crystal	system	functional	remark	result
the aqueous equilibrium [Hf(OH)4(H2O)2] + C6H9N3O2 ⇌ [Hf(C6H8N3O2)(OH)3(H2O)] + 2 H2O	ligand, in any protonation state: L-histidinate	LC-ωPBE-D3(BJ)/SMD//B3LYP-D4 with no outer waters	not checked against measurements, and ωB97M-V/SMD's mean absolute error on binding constants is 9.3 log units	log K at 25 °C 8.3
reaction [Ti(C₂O₄)₂(OH)₂]²⁻ + C₂H₂O₄ ⇌ [Ti(C₂O₄)₃]²⁻ + 2 H₂O in aqueous solution	ligand, in any protonation state: oxalate	r²SCAN-D4/SMD//B3LYP-D4 with 12 explicit outer waters	not checked against measurements, and ωB97M-V/SMD's mean absolute error on binding constants is 2.5 log units	log K at 25 °C 0.3
equilibrium in water between reactants [TaF(OH)₅]⁻ + HF and products [TaOF₂(OH)₂(H₂O)]⁻ + H₂O	-	PBE0-D3(BJ)/SMD//B3LYP-D4 with no outer waters	not checked against measurements, and ωB97M-V/SMD's mean absolute error on binding constants is 9.3 log units	log K at 25 °C 10.6
equilibrium in water between reactants [WO₂(C₂H₄NO₂)(OH)₂]⁻ + C₂H₅NO₂ and products [WO₃(C₂H₄NO₂)(C₂H₅NO₂)]⁻ + H₂O	ligand, in any protonation state: glycinate	LC-ωPBE-D3(BJ)/SMD//B3LYP-D4 with no outer waters	not checked against measurements, and ωB97M-V/SMD's mean absolute error on binding constants is 9.3 log units	log K at 25 °C -1.1
reaction of [TaO(OH)₃(H₂O)₂] with C₆H₉N₃O₂ in water to give [TaO(C₆H₈N₃O₂)(OH)₂] and 3 H₂O	ligand, in any protonation state: L-histidinate	ωB97M-V/SMD//B3LYP-D4 with 12 explicit outer waters	not checked against measurements, and ωB97M-V/SMD's mean absolute error on binding constants is 2.5 log units	log K at 25 °C 0.4; standard free energy of reaction (ΔG°_r, 25 °C) -2.1 kJ/mol
the aqueous equilibrium [WO(OH)3(H2O)2] + C6H8O7 ⇌ [WO(C6H6O7)(OH)(H2O)] + 3 H2O	ligand, in any protonation state: citrate	r²SCAN-D4/SMD//B3LYP-D4 with 12 explicit outer waters	not checked against measurements, and ωB97M-V/SMD's mean absolute error on binding constants is 2.5 log units	log K at 25 °C 3.4
aqueous-phase ligand exchange between [MoO(OH)₃(H₂O)] and C₃H₄O₄ yielding [MoO(C₃H₂O₄)(OH)(H₂O)₂] + H₂O	ligand, in any protonation state: malonate	ωB97M-V/SMD//B3LYP-D4 with 12 explicit outer waters	not checked against measurements, and ωB97M-V/SMD's mean absolute error on binding constants is 2.5 log units	log K at 25 °C 5.8; standard free energy of reaction (ΔG°_r, 25 °C) -32.8 kJ/mol
aqueous-phase ligand exchange between [TaO(OH)₃(H₂O)₂] and C₅H₉NO₄ yielding [Ta(C₅H₈NO₄)(OH)₄(H₂O)] + H₂O	ligand, in any protonation state: L-glutamate	r²SCAN-D4/SMD//B3LYP-D4 with no outer waters	not checked against measurements, and ωB97M-V/SMD's mean absolute error on binding constants is 9.3 log units	log K at 25 °C 3.8
ligand-exchange equilibrium [Hf(OH)₂(H₂O)₆]²⁺ + C₄H₆O₅ ⇌ [Hf(C₄H₄O₅)(H₂O)₅]²⁺ + 3 H₂O in water	ligand, in any protonation state: L-malate	r²SCAN-D4/SMD//B3LYP-D4 with no outer waters	not checked against measurements, and ωB97M-V/SMD's mean absolute error on binding constants is 9.3 log units	log K at 25 °C 7.3
reaction of [Pt(OH)₄(H₂O)₂] with C₂H₂O₄ in water to give [Pt(C₂O₄)(OH)₂(H₂O)₂] and 2 H₂O	ligand, in any protonation state: oxalate	PBE0-D3(BJ)/SMD//B3LYP-D4 with 12 explicit outer waters	not checked against measurements, and ωB97M-V/SMD's mean absolute error on binding constants is 2.5 log units	log K at 25 °C 8.5
aqueous conversion of [WO₄]²⁻ to [WO₂(C₇H₄O₃)(OH)₂]²⁻ by uptake of one neutral C₇H₆O₃ molecule	ligand, in any protonation state: salicylate	DLPNO-CCSD(T)/CBS//B3LYP-D4 plus ωB97M-V/SMD solvation with no outer waters	not checked against measurements, and ωB97M-V/SMD's mean absolute error on binding constants is 9.3 log units	log K at 25 °C 3.9
equilibrium in water between reactants [Ta(C₂H₃O₂)(OH)₅]⁻ + C₂H₄O₂ and products [TaO(C₂H₃O₂)₂(OH)₂(H₂O)]⁻ + H₂O	ligand, in any protonation state: acetate	r²SCAN-D4/SMD//B3LYP-D4 with 12 explicit outer waters	not checked against measurements, and ωB97M-V/SMD's mean absolute error on binding constants is 2.5 log units	log K at 25 °C 1.4